triclinic ordered NiBr1.25Cl0.75 (P1, No. 1) was studied in r²SCAN (remark: doubtful: it includes the strain energy of another functional's geometry), where its alloy formation enthalpy from the P21/c parent compounds NiCl2 and NiBr2 equals 1.957 meV atom⁻¹.